Computed values

r²SCAN gives Al1 Pt2 Ta1 in Pmm2 (using the MgTaPt2 cell parameters) a N(E) within ~0.2 eV of E_F of 0.414 states/eV per atom, a Fermi velocity averaged over the Fermi surface of 5.036 10⁵ m/s, an orientationally averaged unscreened plasma frequency of 4.460 eV and a (ρλ)_avg over directions of 14.84 10⁻¹⁶ Ω m².